Task: estimate the r2SCAN meta-GGA result for rhombohedral ordered Sn0.5Si0.5C (R3m, No. 160).
Answer: density of states within about 0.4 eV of the Fermi level 0.073 states/eV per atom